Computed values

| Compound | Symmetry | Method | Energy of formation [eV/atom] |
|---|---|---|---|
| KZn4P3 | R-3m | r2SCAN+rVV10 | -0.40 |
| Ga12P10Se2S | Imm2 | r²SCAN | -0.57 |
| CsPS4 | C2/m | r2SCAN+rVV10 | -0.68 |
| Ba2InSbO6 | Fm-3m | r²SCAN | -2.41 |
| Ca3Mg3PdAl2 | P-62m | LDA | -0.32 |
| PdGeS | Pmn21 | r2SCAN+rVV10 | -0.48 |
| RbNaBeI4 | Pnma | r²SCAN | -1.20 |
| HgTl2 | I4/mmm | r²SCAN | 0.00 |